compound, space group, system, theory, result
TiAlC2, P3m1, on the lattice of WAlC2, HSE06, magnetization M 0.25 μ_B/atom
Mo3TaTi2, Pm, -, r²SCAN, average volume per atom 16.2 Å^3/atom